Simulation summary

cubic Laves phase LaAl2 / PBE0 / isotropic shear modulus 48.0 GPa / isotropic modulus of elasticity E 117 GPa / Poisson's ratio of a randomly oriented polycrystal 0.223 / elastic constant C11 152 GPa / elastic constant C12 30.0 GPa / elastic constant C13 30.0 GPa; vs measured: C11 = 144 GPa